First-principles data

Li3Ga3NbO8 in #166 by PBE → formation energy -1.95 eV/atom
ZrTiVN3 in #164, P-3m1 order with 0% unlike pairs by PBE → formation energy -1.41 eV/atom
TaSiC2 in #115 by r2SCAN → formation energy 0.11 eV/atom
Ag3In3BiSb in Pm by PET-MAD-S 1.6 (machine-learned potential) → formation energy 0.04 eV/atom
CoNbMo2O10 in #99 by PBE → formation energy -1.88 eV/atom
Fe3PtNi8 in #47 by PBEsol → formation energy -0.10 eV/atom
NbMoAs4 in #8 by PBE → formation energy -0.38 eV/atom
DyCoO3 in Pnma by PBE+U → formation energy -2.66 eV/atom
Pb2ZrTiO4S2 in #107 by MACE-MPA-0 (machine-learned potential) → formation energy -2.08 eV/atom
AlBP2 in Pmma by revTPSS (remark: doubtful: it includes the strain energy of another functional's geometry) → formation energy 0.17 eV/atom
AlNO4 in I-4 by MACE-MPA-0 (machine-learned potential) → formation energy -1.17 eV/atom
In4Ga4P5As3 in #8, Cm order with 58% unlike pairs by PBE → formation energy -0.29 eV/atom
SrGa2 in P6/mmm by SevenNet-0 (machine-learned potential) → formation energy -0.49 eV/atom
Cd3B2Si3C2 in #187 by PBE → formation energy 0.75 eV/atom
In3P2As in #186 by MACE-MPA-0+D3(BJ) (machine-learned potential) → formation energy -0.18 eV/atom
Ba2Au3Sb3O8 in #155 by MACE-MPA-0 (machine-learned potential) → formation energy -1.15 eV/atom
GeSiC2 in #25 by PBEsol → formation energy 0.63 eV/atom
PbTiO2S in #123 by optB88-vdW (remark: doubtful: it includes the strain energy of another functional's geometry) → formation energy -2.02 eV/atom
AlB3As4 in #25 by PET-MAD-S 1.6 (machine-learned potential) (remark: doubtful: it includes the strain energy of another functional's geometry) → formation energy 0.28 eV/atom
HfZr3O8 in #3 by SevenNet-0 (machine-learned potential) → formation energy -3.41 eV/atom
CdZn3SSe3 in #160 by LDA → formation energy -0.66 eV/atom
ZnCdCu4O6 in #8 by PBE → formation energy -0.62 eV/atom
Al2O3 in R-3 by revPBE (remark: doubtful: it includes the strain energy of another functional's geometry) → formation energy -2.78 eV/atom [lab value: Al2O3 (corundum, R-3c): formation enthalpy = -1675.7 kJ/mol (single crystal, 298.15 K, combustion calorimetry)]
SnZnO2 in P4mm by r2SCAN+D3(BJ) → formation energy -1.28 eV/atom